Simulation summary

r2SCAN gives B on Si's site next to Te on Si's site in diamond cubic Si in Fd-3m (charge +1) (remark: such values missed their lab check; one k-point can split like atoms by about 0.3 eV; the frozen core may make Si's shifts 10 to 20% too large) an initial-state Si 2p binding-energy shift from the perfect crystal (mean over 2 atoms 2.6 Å from the defect's centre) of 0.25 eV, an initial-state Si 2p binding-energy shift from the perfect crystal (one atom 2.7 Å from the defect's centre) of 0.25 eV, an initial-state Si 2p binding-energy shift from the perfect crystal (mean over 3 atoms 3.3 Å from the defect's centre) of 1.03 eV, an initial-state Si 2p binding-energy shift from the perfect crystal (mean over 5 atoms 3.9 Å from the defect's centre) of 0.23 eV, an initial-state Si 2p binding-energy shift from the perfect crystal (mean over 2 atoms 4.1 Å from the defect's centre) of 0.35 eV and an initial-state Si 2p binding-energy shift from the perfect crystal (mean over 3 atoms 4.6 Å from the defect's centre) of 0.13 eV. r2SCAN predicts that carbon-site boron complexed with a native carbon interstitial (B_C–C_i) in 4H-silicon carbide (4H polytype, charge -1, on the C site with 4 Si at 1.89 Å) (remark: such values missed their lab check; the frozen core may make Si's shifts 10 to 20% too large) has an initial-state Si 2p binding-energy shift from the perfect crystal (mean over 2 atoms 2.0 Å from the defect's centre) of -0.55 eV, an initial-state Si 2p binding-energy shift from the perfect crystal (one atom 2.1 Å from the defect's centre) of -1.23 eV, an initial-state Si 2p binding-energy shift from the perfect crystal (one atom 2.4 Å from the defect's centre) of -1.05 eV and an initial-state Si 2p binding-energy shift from the perfect crystal (one atom 2.5 Å from the defect's centre) of -0.63 eV. r2SCAN gives silicon-site gallium (Ga_Si) in β-silicon nitride (charge -1) (remark: such values missed their lab check; the frozen core may make Si's shifts 10 to 20% too large) an initial-state Si 2p binding-energy shift from the perfect crystal (mean over 2 atoms 2.9 Å from the defect's centre) of -0.77 eV, an initial-state Si 2p binding-energy shift from the perfect crystal (mean over 2 atoms 3.0 Å from the defect's centre) of -0.74 eV and an initial-state Si 2p binding-energy shift from the perfect crystal (mean over 4 atoms 3.1 Å from the defect's centre) of -0.74 eV. r2SCAN gives silicon-site germanium complexed with a potassium interstitial (Ge_Si–K_i) in α-quartz silica in P3_221 (charge +1) (remark: such values missed their lab check) an initial-state Si 2p binding-energy shift from the perfect crystal (one atom 4.4 Å from the defect's centre) of 0.65 eV.